First-principles data

an isolated pair of neutral Mg and Nb atoms, lowest electronic state found, spin-unrestricted
functional: scalar-relativistic Hartree-Fock
remark: unlike r2SCAN's
net number of unpaired spins (1.1 Å apart): 5
net number of unpaired spins (1.2 Å apart): 5
net number of unpaired spins (1.3 Å apart): 5
net number of unpaired spins (1.4 Å apart): 5
net number of unpaired spins (1.5 Å apart): 5